Calculated properties

crystal & space group & functional & energy of mixing from B2Al2NP3 and B2Al2NAs3 in the C2 structure [meV/atom] \\
\hline
triclinic B$_{2}$Al$_{2}$NAs$_{2}$P & P1 & RPA@r2SCAN & -7.500 \\